Relaxed structures from a DFT study of these cases:
- interstitial I in HfN (Fm-3m); I takes a site of N and pushes that atom out
- a neutral Hf vacancy in HfN (Fm-3m)
- I trapped at a vacancy of Hf in HfN (Fm-3m)
- a neutral N vacancy in HfN (Fm-3m)
- I trapped at a vacancy of N in HfN (Fm-3m)
- I migration by the interstitial mechanism in HfN (Fm-3m); at rest I takes a site of N and pushes that atom out

They can include metastable forms, forms that only their symmetry keeps from distorting, and reference structures, such as a clean host or a free molecule. Many lattices were held, and may come from another functional. Learned potentials proposed many of the starting structures, and made any amorphous part.

A supercell (64 Hf, 1 I and 64 N atoms), relaxed in r2SCAN:
129
Lattice="0 9.0231 9.0231 9.0231 0 9.0231 9.0231 9.0231 0" pbc="T T T"
Hf 4.511 4.511 0.004
Hf 9.023 9.023 0.006
I 2.188 2.187 2.321
N 4.538 4.538 2.25
Hf 6.778 4.528 2.255
Hf 4.529 6.778 2.255
N 6.766 6.766 2.251
N 9.012 9.012 2.26
N 11.466 8.756 4.305
N 8.756 11.465 4.305
Hf 4.548 4.547 4.507
N 6.795 4.517 4.521
N 4.518 6.794 4.521
Hf 6.768 6.768 4.522
N 9.021 6.778 4.504
N 6.779 9.02 4.504
Hf 9.018 9.017 4.467
N 4.577 2.263 4.554
N 2.263 4.577 4.554
Hf 11.446 11.446 4.886
N 10.155 10.155 5.601
Hf 4.596 2.256 6.813
N 6.803 2.253 6.758
Hf 9.001 2.261 6.765
N 4.54 4.539 6.789
Hf 6.779 4.518 6.775
N 9.023 4.5 6.762
Hf 2.257 4.596 6.813
Hf 9.02 6.734 6.767
N 2.253 6.803 6.758
Hf 4.518 6.779 6.775
N 6.758 6.758 6.774
N 11.283 6.787 6.78
Hf 2.261 9 6.765
N 4.501 9.022 6.762
Hf 6.735 9.019 6.767
Hf 11.283 9.016 6.778
N 13.533 9.011 6.774
N 6.787 11.283 6.78
Hf 9.016 11.283 6.778
N 9.011 13.533 6.774
N 8.839 8.839 6.945
N 11.467 11.467 7.021
N 9.036 2.247 8.98
Hf 6.747 2.257 9.004
Hf 4.519 4.519 9.036
N 6.763 4.517 9.006
Hf 9.018 4.495 9.024
N 11.275 4.533 9.025
Hf 2.258 6.747 9.004
N 4.518 6.763 9.006
Hf 6.764 6.763 9.02
N 9.016 6.757 9.032
Hf 11.275 6.772 9.015
N 13.537 6.774 9.023
N 2.247 9.036 8.98
Hf 4.495 9.018 9.024
N 6.757 9.016 9.032
N 11.284 9.023 9.013
Hf 13.537 9.025 9.033
N 15.781 9.012 9.009
N 4.534 11.274 9.025
Hf 6.772 11.275 9.015
N 9.023 11.284 9.013
Hf 11.267 11.267 9.047
N 6.774 13.536 9.023
Hf 9.025 13.536 9.033
N 9.013 15.781 9.009
Hf 9.026 9.026 9.053
N 13.521 11.284 9.052
N 11.284 13.52 9.052
Hf 17.653 11.321 11.2
Hf 11.321 17.653 11.2
Hf 6.72 4.542 11.262
N 8.995 4.542 11.267
Hf 11.309 4.807 11.302
Hf 4.542 6.719 11.262
N 6.775 6.774 11.284
Hf 9.01 6.786 11.293
N 11.281 6.899 11.275
N 4.543 8.994 11.267
Hf 6.787 9.01 11.292
N 9.029 9.029 11.282
Hf 11.268 9.016 11.284
N 13.508 9.027 11.285
Hf 15.756 9.002 11.257
Hf 4.808 11.309 11.302
N 6.899 11.281 11.275
Hf 9.016 11.267 11.284
N 11.266 11.265 11.292
Hf 13.514 11.272 11.277
N 15.6 11.282 11.299
N 9.028 13.508 11.285
Hf 11.272 13.514 11.277
N 13.505 13.505 11.296
N 11.282 15.599 11.299
Hf 9.002 15.756 11.257
Hf 9.019 4.531 13.523
Hf 6.777 6.777 13.548
N 9.021 6.781 13.547
Hf 11.278 6.789 13.539
Hf 4.532 9.019 13.523
N 6.781 9.021 13.547
Hf 9.024 9.024 13.518
N 11.274 9.036 13.531
Hf 13.521 9.028 13.531
Hf 6.79 11.278 13.539
N 9.036 11.274 13.531
Hf 11.28 11.279 13.537
N 13.489 11.273 13.518
Hf 9.028 13.521 13.531
N 11.274 13.489 13.518
Hf 13.515 13.514 13.547
N 15.766 13.554 13.524
N 13.555 15.766 13.523
Hf 15.704 11.279 13.576
Hf 11.279 15.703 13.576
N 11.258 11.257 15.657
N 9.027 9.027 15.781
Hf 13.536 11.281 15.777
Hf 11.282 13.535 15.777
N 13.54 13.539 15.791
Hf 15.783 13.548 15.79
Hf 13.549 15.783 15.79
N 15.792 15.792 15.794
Hf 18.033 15.799 15.792
Hf 15.8 18.033 15.792
Hf 11.317 11.316 17.742
Hf 15.783 15.782 18.031

A supercell (64 Hf, 1 I and 64 N atoms), relaxed in r2SCAN:
129
Lattice="0 9.0231 9.0231 9.0231 0 9.0231 9.0231 9.0231 0" pbc="T T T"
Hf 4.514 4.512 0.024
N 1.096 1.095 1.096
N 4.544 4.543 2.248
N 6.754 6.753 2.259
I 2.467 2.466 2.467
N 8.831 8.83 2.469
Hf 4.514 0.023 4.513
N 4.544 2.248 4.544
Hf 0.024 4.513 4.513
N 2.249 4.543 4.544
Hf 4.488 4.487 4.488
N 6.767 4.504 4.505
Hf 11.274 6.747 4.538
N 4.505 6.766 4.505
Hf 6.759 6.758 4.524
N 9.013 6.753 4.528
N 6.754 9.012 4.528
N 11.276 8.977 4.507
Hf 6.748 11.273 4.538
N 8.978 11.275 4.507
Hf 9.03 9.029 4.574
Hf 11.195 11.194 4.932
Hf 11.274 4.537 6.747
Hf 4.538 11.273 6.747
N 6.754 2.258 6.754
N 4.505 4.504 6.767
Hf 6.759 4.524 6.759
N 9.013 4.527 6.754
N 2.259 6.753 6.754
Hf 4.525 6.758 6.759
N 6.769 6.768 6.769
Hf 9.019 6.77 6.771
N 11.283 6.772 6.772
N 4.529 9.012 6.754
Hf 6.771 9.018 6.771
N 9.009 9.008 6.81
Hf 11.281 9.008 6.813
N 13.536 9.013 6.776
N 6.773 11.282 6.772
Hf 9.01 11.28 6.813
Hf 13.55 11.273 6.799
N 9.014 13.535 6.776
Hf 11.274 13.549 6.799
N 11.297 11.296 6.986
N 8.831 2.468 8.831
N 2.469 8.83 8.831
N 6.754 4.527 9.013
N 11.277 4.506 8.978
Hf 9.03 4.573 9.03
N 4.529 6.753 9.013
Hf 6.771 6.77 9.019
N 9.009 6.809 9.009
Hf 11.281 6.812 9.009
N 13.536 6.775 9.013
Hf 4.574 9.029 9.03
N 6.81 9.008 9.009
Hf 9.033 9.032 9.033
Hf 13.533 9.025 9.026
N 15.785 9.017 9.018
N 4.508 11.275 8.978
Hf 6.814 11.28 9.009
Hf 15.748 11.289 8.994
N 6.776 13.535 9.013
Hf 9.026 13.532 9.026
Hf 13.527 13.526 9.025
Hf 11.29 15.747 8.994
N 9.018 15.784 9.018
N 11.286 9.056 9.057
N 9.057 11.285 9.057
Hf 11.304 11.303 9.055
N 13.529 11.279 9.054
N 11.28 13.528 9.054
Hf 11.195 4.931 11.195
Hf 4.932 11.194 11.195
Hf 17.853 11.23 11.231
Hf 11.231 17.852 11.231
Hf 6.748 4.537 11.274
N 8.978 4.506 11.276
Hf 4.538 6.747 11.274
N 6.773 6.772 11.283
Hf 9.01 6.812 11.281
Hf 13.55 6.798 11.273
N 11.297 6.985 11.296
N 4.507 8.977 11.276
Hf 6.813 9.008 11.281
Hf 15.748 8.993 11.289
N 9.057 9.056 11.286
Hf 11.304 9.055 11.304
N 13.529 9.054 11.279
N 6.986 11.296 11.297
Hf 9.056 11.303 11.304
N 11.297 11.296 11.297
Hf 13.545 11.303 11.303
N 15.73 11.276 11.277
Hf 6.799 13.549 11.273
N 9.055 13.528 11.279
Hf 11.304 13.544 11.303
N 13.538 13.537 11.279
Hf 8.994 15.747 11.289
N 11.277 15.729 11.277
N 9.014 6.775 13.535
Hf 11.274 6.798 13.55
N 6.776 9.013 13.535
Hf 9.026 9.025 13.533
Hf 13.527 9.024 13.527
N 11.28 9.054 13.528
Hf 6.799 11.273 13.55
N 9.055 11.279 13.529
Hf 11.304 11.303 13.544
N 13.538 11.278 13.538
Hf 9.025 13.526 13.527
N 11.28 13.537 13.538
Hf 13.539 13.538 13.539
N 15.803 13.53 13.531
N 13.531 15.802 13.531
Hf 15.782 15.781 13.542
Hf 11.29 8.993 15.747
Hf 8.994 11.289 15.747
N 11.277 11.276 15.73
N 9.018 9.017 15.785
N 13.531 13.53 15.803
Hf 15.782 13.541 15.782
Hf 13.542 15.781 15.782
N 15.789 15.788 15.789
Hf 18.036 15.777 15.777
Hf 15.778 18.035 15.777
Hf 11.231 11.23 17.853
Hf 15.778 15.777 18.036
Hf 18.008 18.007 18.008

A supercell (64 Hf, 1 I and 64 N atoms), relaxed in r2SCAN:
129
Lattice="0 9.0231 9.0231 9.0231 0 9.0231 9.0231 9.0231 0" pbc="T T T"
N 6.77 6.763 2.249
Hf 6.761 9.003 2.243
N 9.009 8.978 2.217
N 4.521 4.536 2.255
Hf 4.544 6.777 2.257
I 2.256 2.12 2.386
N 11.277 8.561 3.995
Hf 6.773 2.264 4.526
Hf 4.537 4.543 4.504
N 6.784 4.519 4.513
N 2.257 4.666 4.527
N 4.516 6.795 4.505
Hf 6.783 6.77 4.518
N 9.025 6.758 4.484
Hf 4.547 9.03 4.507
N 6.841 9.021 4.503
Hf 9.114 9.038 4.492
Hf 13.443 9.036 4.491
Hf 6.752 11.282 4.531
N 9.003 11.314 4.546
N 4.525 2.29 4.552
Hf 11.282 11.582 4.927
N 11.281 9.535 4.966
N 2.256 6.813 6.716
Hf 9.045 6.773 6.75
N 4.52 9.018 6.743
Hf 4.537 11.268 6.746
Hf 8.99 2.249 6.753
Hf 4.54 2.28 6.815
N 6.764 2.257 6.765
N 4.525 4.542 6.78
Hf 6.772 4.529 6.774
N 9.017 4.506 6.771
Hf 2.251 4.593 6.833
Hf 4.536 6.778 6.752
N 6.788 6.771 6.762
N 11.278 6.771 6.759
Hf 13.512 6.78 6.756
Hf 6.78 9.016 6.756
N 9.024 9.045 6.776
N 13.532 9.046 6.772
N 6.775 11.279 6.769
Hf 9.002 11.305 6.817
N 9.003 13.566 6.779
Hf 11.278 8.996 6.965
N 11.282 11.289 6.976
Hf 2.26 6.697 8.938
N 2.255 9.004 8.864
Hf 6.754 2.259 9.011
N 9.013 2.251 8.994
Hf 4.525 4.503 9.026
N 6.763 4.513 9.014
Hf 9.017 4.499 9.033
N 11.278 4.519 9.011
N 4.531 6.75 8.987
Hf 6.771 6.76 9.008
N 9.017 6.757 9.018
Hf 11.277 6.773 9.015
N 13.54 6.759 9.023
Hf 4.532 9.023 8.988
N 6.776 9.018 9.01
Hf 9.018 9.011 9.049
Hf 13.542 9.009 9.044
N 15.773 9.017 9.011
N 4.525 11.271 9.002
Hf 6.786 11.279 9.011
Hf 4.517 13.519 9.03
N 6.771 13.539 9.016
Hf 9.009 13.526 9.027
N 9.008 15.771 8.988
N 11.284 9.034 9.124
N 9.032 11.269 9.056
Hf 11.273 11.28 9.065
N 13.522 11.263 9.059
N 11.279 13.492 9.06
Hf 11.272 17.625 10.972
N 4.531 8.984 11.239
Hf 17.724 11.292 11.243
Hf 8.994 15.737 11.25
Hf 13.555 15.736 11.246
N 9.008 4.528 11.281
Hf 11.277 4.777 11.258
N 6.758 6.761 11.274
Hf 8.997 6.784 11.284
N 11.286 6.868 11.285
Hf 6.782 8.999 11.27
N 9.031 9.027 11.287
Hf 11.273 9.008 11.288
N 13.523 9.022 11.289
N 11.279 11.245 11.308
Hf 4.834 11.311 11.262
N 6.912 11.266 11.283
Hf 9.014 11.26 11.288
Hf 13.543 11.264 11.292
N 15.646 11.269 11.286
Hf 6.78 13.541 11.27
N 9.035 13.493 11.29
Hf 11.284 13.488 11.271
N 13.524 13.496 11.284
Hf 15.771 13.542 11.273
N 11.276 15.576 11.265
Hf 9.002 4.543 13.529
N 9.014 6.787 13.535
Hf 11.273 6.798 13.533
N 6.694 9.026 13.531
Hf 8.987 9.022 13.523
N 11.279 9.03 13.523
N 9.034 11.263 13.53
Hf 11.285 11.264 13.545
N 13.527 11.265 13.526
N 11.273 13.427 13.517
Hf 9.015 13.509 13.543
Hf 13.538 13.504 13.543
N 15.78 13.543 13.534
N 13.533 15.777 13.507
Hf 15.777 15.797 13.537
Hf 11.28 15.585 13.558
N 11.271 11.267 15.684
Hf 8.998 6.777 15.775
N 9.017 9.025 15.758
Hf 11.284 9.019 15.755
Hf 11.281 13.538 15.779
N 13.541 13.535 15.796
Hf 15.786 13.545 15.792
N 15.769 15.79 15.782
Hf 15.774 18.034 15.782
Hf 11.279 11.297 17.775
Hf 8.998 9.025 18.01
Hf 15.785 15.779 18.024

A supercell (63 Hf, 1 I and 64 N atoms), relaxed in r2SCAN:
128
Lattice="0 9.0231 9.0231 9.0231 0 9.0231 9.0231 9.0231 0" pbc="T T T"
Hf 6.849 9.018 2.173
Hf 9.022 11.186 2.169
N 2.27 2.265 2.271
N 4.509 4.504 2.256
N 6.755 6.75 2.265
N 9.02 9.016 2.638
N 4.509 2.249 4.51
N 2.254 4.504 4.51
Hf 4.511 4.506 4.513
N 6.77 4.507 4.513
N 4.512 6.765 4.513
Hf 6.774 6.769 4.516
N 9.018 6.753 4.495
Hf 11.268 6.767 4.522
Hf 4.511 9.017 4.512
N 6.758 9.013 4.496
N 11.294 9.016 4.49
Hf 6.772 11.263 4.521
N 9.021 11.289 4.49
Hf 11.268 11.263 4.524
Hf 9.022 13.529 4.512
Hf 9.031 9.026 4.659
N 6.755 2.26 6.756
N 4.512 4.507 6.771
Hf 6.774 4.509 6.775
N 9.018 4.49 6.759
Hf 11.268 4.515 6.773
N 2.264 6.75 6.756
Hf 4.514 6.769 6.775
N 6.774 6.769 6.775
Hf 9.034 6.764 6.77
N 11.28 6.764 6.771
Hf 13.522 6.771 6.778
Hf 2.173 9.018 6.85
N 4.495 9.013 6.759
Hf 6.769 9.029 6.77
N 9.016 9.01 6.841
Hf 11.272 9.017 6.774
N 13.555 9.018 6.752
Hf 4.52 11.263 6.773
N 6.77 11.275 6.771
Hf 9.022 11.267 6.774
N 11.274 11.27 6.765
Hf 13.524 11.267 6.778
Hf 6.777 13.517 6.778
N 9.023 13.55 6.752
Hf 11.272 13.519 6.778
Hf 9.022 15.871 6.854
N 9.02 2.632 9.021
N 6.758 4.49 9.019
N 11.293 4.484 9.022
Hf 9.03 4.652 9.032
N 13.555 6.746 9.024
N 4.495 6.753 9.019
Hf 6.769 6.764 9.035
N 9.016 6.835 9.017
Hf 11.272 6.767 9.023
N 2.638 9.016 9.022
Hf 4.658 9.026 9.032
N 6.84 9.01 9.017
Hf 9.022 9.017 9.023
N 11.204 9.024 9.03
Hf 13.386 9.009 9.014
N 15.406 9.02 9.026
Hf 2.168 11.186 9.024
N 9.029 11.199 9.03
Hf 15.872 11.191 9.023
N 4.489 11.289 9.023
Hf 6.773 11.266 9.023
Hf 11.275 11.27 9.011
N 13.549 11.282 9.027
Hf 9.012 13.38 9.016
Hf 4.511 13.529 9.023
N 11.287 13.544 9.027
Hf 13.534 13.529 9.023
N 6.75 13.55 9.024
N 9.026 15.4 9.025
Hf 6.853 15.871 9.023
Hf 11.195 15.869 9.023
I 9.022 18.036 9.022
N 9.029 9.024 11.205
Hf 9.022 15.868 11.196
Hf 11.191 18.041 11.192
Hf 6.772 4.515 11.269
N 9.021 4.484 11.294
Hf 11.268 4.518 11.269
Hf 4.52 6.767 11.269
N 6.77 6.764 11.281
Hf 9.022 6.768 11.273
N 11.275 6.759 11.275
Hf 13.524 6.771 11.273
N 4.489 9.017 11.295
Hf 6.773 9.017 11.273
Hf 11.275 9.005 11.276
N 13.549 9.021 11.288
Hf 4.523 11.263 11.269
N 6.764 11.27 11.276
Hf 9.01 11.27 11.276
N 11.271 11.266 11.272
Hf 13.53 11.266 11.272
N 15.78 11.285 11.291
Hf 6.776 13.519 11.273
N 9.026 13.544 11.288
Hf 11.27 13.525 11.271
N 13.532 13.527 11.275
N 11.289 15.775 11.29
Hf 9.014 9.009 13.387
Hf 6.777 6.771 13.523
Hf 11.272 6.771 13.525
Hf 6.776 11.267 13.525
Hf 11.271 11.266 13.531
N 13.532 11.269 13.533
Hf 9.022 13.529 13.535
N 11.274 13.527 13.533
Hf 13.533 13.528 13.534
N 15.79 13.53 13.536
N 13.535 15.785 13.536
Hf 13.534 18.04 13.535
N 9.023 6.746 13.556
N 6.751 9.018 13.556
N 11.287 9.021 13.55
N 9.026 11.282 13.55
N 9.025 9.02 15.408
N 11.289 11.285 15.781
N 13.535 13.53 15.791
N 15.775 15.77 15.776
Hf 9.022 11.191 15.873
Hf 15.876 18.041 15.877

A supercell (64 Hf, 1 I and 63 N atoms), relaxed in r2SCAN:
128
Lattice="0 9.0231 9.0231 9.0231 0 9.0231 9.0231 9.0231 0" pbc="T T T"
Hf 0.007 0.006 0.007
Hf 4.504 4.504 0.008
I 2.256 2.255 2.256
N 4.525 4.525 2.255
Hf 6.782 4.529 2.253
Hf 4.53 6.783 2.253
N 6.767 6.766 2.256
Hf 9.005 6.751 2.259
Hf 6.75 9.004 2.258
N 9.008 9.009 2.257
Hf 4.504 0.007 4.504
N 4.525 2.254 4.525
Hf 6.783 2.253 4.53
Hf 0.007 4.504 4.505
N 2.254 4.526 4.525
Hf 4.504 4.504 4.505
N 6.777 4.515 4.515
Hf 2.253 6.783 4.531
N 4.514 6.776 4.515
Hf 6.768 6.769 4.521
N 9.016 6.763 4.516
N 6.763 9.017 4.516
Hf 9.03 9.029 4.504
N 11.278 9.008 4.527
N 9.007 11.278 4.527
Hf 11.284 11.286 4.851
Hf 4.529 2.253 6.783
N 6.767 2.255 6.767
Hf 9.004 2.257 6.752
Hf 2.253 4.529 6.783
N 4.515 4.515 6.777
Hf 6.769 4.52 6.769
N 9.016 4.515 6.763
N 2.255 6.767 6.767
Hf 4.52 6.769 6.769
N 6.767 6.767 6.768
Hf 9.016 6.764 6.764
N 11.278 6.767 6.767
Hf 13.54 6.77 6.77
Hf 2.257 9.005 6.752
N 4.515 9.016 6.763
Hf 6.764 9.017 6.764
N 9.018 9.018 6.77
Hf 11.281 9.005 6.792
N 13.54 9.019 6.771
N 6.767 11.278 6.768
Hf 9.006 11.282 6.792
Hf 6.77 13.54 6.77
N 9.018 13.54 6.771
N 11.279 11.279 6.924
Hf 6.751 2.258 9.004
N 9.008 2.257 9.009
N 6.762 4.515 9.017
Hf 9.029 4.504 9.03
N 11.278 4.525 9.007
Hf 2.258 6.751 9.004
N 4.515 6.763 9.017
Hf 6.764 6.763 9.017
N 9.018 6.769 9.018
Hf 11.281 6.792 9.007
N 13.54 6.771 9.018
N 2.257 9.008 9.01
Hf 4.504 9.03 9.03
N 6.769 9.018 9.018
Hf 9.025 9.025 9.026
N 11.279 9.037 9.037
Hf 13.531 9.023 9.023
N 15.78 9.019 9.02
N 4.525 11.279 9.007
Hf 6.792 11.281 9.008
N 9.037 11.28 9.037
Hf 11.275 11.275 9.019
N 13.521 11.278 9.037
N 6.771 13.54 9.018
Hf 9.023 13.531 9.023
N 11.278 13.521 9.037
Hf 13.533 13.534 9.025
N 9.019 15.78 9.02
N 9.007 4.527 11.279
Hf 11.284 4.85 11.283
N 6.766 6.767 11.279
Hf 9.006 6.792 11.281
N 11.28 6.923 11.281
N 4.526 9.007 11.279
Hf 6.792 9.007 11.281
N 9.037 9.037 11.281
Hf 11.275 9.019 11.274
N 13.52 9.036 11.279
Hf 4.85 11.284 11.284
N 6.924 11.28 11.281
Hf 9.019 11.274 11.274
N 11.278 11.278 11.279
Hf 13.537 11.282 11.283
N 15.633 11.276 11.277
Hf 17.706 11.273 11.273
N 9.036 13.521 11.279
Hf 11.282 13.538 11.283
N 13.52 13.52 11.277
Hf 15.765 13.55 11.276
N 11.277 15.633 11.276
Hf 13.55 15.765 11.276
Hf 11.272 17.707 11.274
Hf 6.77 6.77 13.541
N 9.018 6.771 13.54
N 6.771 9.018 13.54
Hf 9.023 9.023 13.532
N 11.278 9.036 13.521
Hf 13.534 9.025 13.535
N 9.036 11.278 13.521
Hf 11.282 11.282 13.538
N 13.52 11.277 13.52
Hf 9.025 13.534 13.534
N 11.277 13.519 13.521
Hf 13.531 13.531 13.531
N 15.787 13.539 13.54
N 13.539 15.787 13.54
Hf 15.765 11.276 13.551
Hf 11.275 15.765 13.55
N 11.278 11.278 15.634
N 9.018 9.018 15.781
Hf 13.551 11.275 15.765
N 13.539 13.539 15.788
Hf 11.275 13.551 15.765
N 15.789 15.789 15.79
Hf 18.037 15.788 15.788
Hf 15.788 18.037 15.789
Hf 11.271 11.271 17.707
Hf 15.788 15.788 18.037
